Within r2SCAN-D4//PBE0-D3(BJ), the gas-phase reaction SiH3OCH(CH2N(CH3)2)(CH3) → SiH3OC(CH2)(CH3) + HN(CH3)2 (remark: not checked against measurements) is found to have an enthalpy change for the reaction at 298 K of 65.4 kJ/mol. The reaction [C5H7O2]* + Hf(NMe2)4 → NMe2* + [C5H7O2]Hf(NMe2)3* (Hf(NMe2)4 = tetrakis(dimethylamido)hafnium) at a full inhibitor layer of acetylacetone (enol) (bound by Hacac → C5H7O2* + ½ H2; 2.7 per nm²), less one molecule per cell, on bare Co(0001) surface (1.47 nm² surface unit cell, gas-phase pressure of 10 Pa) was studied in transition-state theory on optB88-vdW//r2SCAN+rVV10 (remark: not checked against measurements; from a constrained structure, not a true saddle; the product can fall back, so it assumes a further step that takes 1 s; with estimated vibrations), where its log₁₀ of the net reaction rate per surface site (s⁻¹) at 150 °C, side reactions ignored equals -7.3, its log₁₀ of the net reaction rate per surface site (s⁻¹) at 250 °C, side reactions ignored equals -9.5 and its log₁₀ of the net reaction rate per surface site (s⁻¹) at 350 °C, side reactions ignored equals -10.9. the Si vacancy on the Si-terminated (100) surface of FeB-type TiSi (ideal bulk truncation, energetically most favorable termination) was studied in DFT (PBEsol) (remark: not checked against measurements; its lowest form is 2 × Si vacancy plus Si adatom; uses lower magnetic states in which it wasn't relaxed; this ideal face wouldn't be stable in equilibrium), where its effective energy of formation at 300 °C with respect to the bulk stoichiometric crystal equals -0.02 eV. Within PBE0-D3(BJ)//ωB97X-D3(BJ), the gas-phase dissociative ionization e⁻ + SnH2Cl2 → SnHCl2 + H⁺ + 2 e⁻ (remark: not checked against measurements) is found to have a thermodynamic threshold energy at 0 K of 16.54 eV. Within scalar-relativistic r2SCAN, the manganese–thallium neutral-atom pair in isolation (lowest electronic state found, relative to the separated-atom limit) (remark: not checked against measurements; lacks spin-orbit coupling, which matters here) is found to have a two-body interaction energy at 1.6 Å separation of 15.58 eV, a two-body interaction energy at 1.8 Å separation of 6.222 eV, a two-body interaction energy at 2 Å separation of 2.172 eV, a two-body interaction energy at 2.2 Å separation of 0.473 eV, a two-body interaction energy at 2.4 Å separation of -0.483 eV and a two-body interaction energy at 2.6 Å separation of -0.868 eV. The band of the rock of CH3 bonded to C (mixed with the N-C stretch of CH2 bonded to C and N; the 3rd highest in wavenumber of 4 such; 2 modes per cell) at the reacting site after the step O-H* + Hf(NEtMe)4 → O-Hf(NEtMe)3* + HNEtMe on amorphous SiO2 with a surface OH density of 4.1 nm⁻² (supercell cross-section 1.5 nm²) was studied in rev-vdW-DF2 (remark: not checked against measurements; one small patch, and a learned potential made the glass; the product may have lower forms), where its IR band intensity per simulation cell (electric field along the surface normal) equals 4.5 km/mol. Within rev-vdW-DF2, the surface reaction CH3N(CH2)CHCHN(CH2)CH2* → CH3N(CH)CHCHN(CH2)CH2* + H* on the Ni-terminated δ-Ni2Si(100) surface (axes b < a < c) (remark: not checked against measurements) is found to have a reaction energy with each species adsorbed separately of 0.45 eV. An F atom (in F3S; bonded to S; one of 3 alike) of reacted SF6 (split into F3S (on Ru), 2 × F (on Al and Ru) and F (on Al)) on clean RuAl(110) (1.00 nm⁻² coverage) was studied in RPBE ΔSCF on r2SCAN+rVV10 geometries (remark: its lab check passed, but had no case like this; other products may be lower), where its F 1s core-level binding energy (CLBE, Fermi-level reference, aligned to one measured peak) equals 685.86 eV. the gas-phase reaction Mo(EtCp)(CO)2(NO) + NH3 → Mo(NH2)(CO)2(NO) + EtCpH was studied in transition-state theory on r2SCAN-D4//PBE0-D3(BJ) (remark: not checked against measurements; the saddle lies below the separated products; the barrier from the reactants' complex may be much higher), where its log10(k′/s⁻¹), with k′ the pseudo-first-order rate constant at 100 Pa co-reactant and 200 °C equals -14.1, its log10(k′/s⁻¹), with k′ the pseudo-first-order rate constant at 100 Pa co-reactant and 300 °C equals -11.2 and its log10(k′/s⁻¹), with k′ the pseudo-first-order rate constant at 100 Pa co-reactant and 400 °C equals -9.2. Within RPBE, P at the Σ7 (21-30)[0001] symmetric tilt grain boundary in hcp Ru (1.64 solute atoms per nm²) (remark: the same calculation in r2SCAN missed its lab check) is found to have a segregation energy at the most stable site, relative to the most stable site in bulk Ru (negative = bound) of -2.04 eV. The etch step CH3F(g) → CH3 (on 1 Pd) + F (on 3 Pd) (CH3F breaking its C-F bond) on bare Pd(111) (1.05 nm² cell) was studied in r2SCAN+rVV10 (remark: r2SCAN+rVV10's magnetism here may be an artefact), where its r(F-C) at the TS, bond broken equals 1.87 Å and its ν_imag of the transition state (lower bound) equals 630 cm-1. Within r2SCAN meta-GGA, an In atom (neighbours O at 2.02, 2.03, 2.04 and 2.06 Å; nearest metal Ga at 3.42 Å; 2.32 Å from the defect) at an O vacancy (charge +1; the missing O was bonded to 2 In and 1 Ga; nearest metals Ga at 2.0 Å, In at 2.3 Å, In at 2.4 Å, Ga at 2.9 Å and In at 3.5 Å) in amorphous In-Ga oxide (In:Ga = 3:1) (remark: a learned potential made the glass; it may ionize in a larger cell; this form is never the stable one in HSE06) is found to have a s contribution to the local spin moment in the PAW sphere of 0.006 electrons, an atomic p spin population (PAW sphere) of 0.003 electrons and a spin-up minus spin-down d occupation in the atom's PAW sphere of 0.002 electrons. gaseous GeF4(OH2) (name: aquatetrafluorogermanium) was studied in ωB97M-V//ωB97X-D3(BJ), where its Ge-centred 4s character of the orbital holding the additional electron in the fragmented anion equals 39 %, its F-centred 2p character of the orbital holding the additional electron in the fragmented anion equals 35 %, its Ge-centred 4p character of the orbital holding the additional electron in the fragmented anion equals 19 %, its proportion of the fragmented anion's extra-electron orbital not accounted for by shells occupied in the isolated atoms equals 6 % and its ⟨r²⟩^(1/2) of the extra electron's orbital in the dissociated anion equals 1.7 Å. Within r2SCAN+rVV10//rev-vdW-DF2, solid Ru(C6H5O)(C5H5) (C6H5O has SMILES [O-]C=C1C=CC=C1) (molecular crystal, space group P212121, 4 formula units per primitive cell, hypothetical packing copied from the Fe analogue) (remark: the same calculation in rev-vdW-DF2 missed its lab check on differences between like compounds; melting and decomposition are ignored) is found to have a decadic logarithm of the saturation pressure p_sat in Pa at 25 °C of -2.2, a decadic logarithm of the saturation pressure p_sat in Pa at 50 °C of -0.8, a decadic logarithm of the saturation pressure p_sat in Pa at 100 °C of 1.4, a decadic logarithm of the saturation pressure p_sat in Pa at 150 °C of 3.1 and a solid–vapour equilibrium temperature at 1 Torr of 392 K. the gas-phase reaction Ge(NEtMe)2 → Ge(NHMe)(NEtMe) + C2H4 was studied in PBE0-D3(BJ) (remark: not checked against measurements), where its ΔH(298 K) of reaction equals 81.6 kJ/mol and its ΔS_rxn at 298 K and 1 bar equals 178 J/(mol K). The reaction Me* + H* → CH4 (ligand's removal by adsorbed hydrogen; following CH4 → Me* + H*) on bare Ir(111) surface (periodic surface cell, 1.02 nm²) was studied in transition-state theory on r2SCAN+rVV10 (remark: not checked against measurements), where its log10 of the rate coefficient for crossing the barrier, in s⁻¹, at 100 °C equals 4.4, its log10 of the rate coefficient for crossing the barrier, in s⁻¹, at 200 °C equals 6.4, its log10 of the rate coefficient for crossing the barrier, in s⁻¹, at 300 °C equals 7.6 and its log10 of the rate coefficient for crossing the barrier, in s⁻¹, at 400 °C equals 8.5.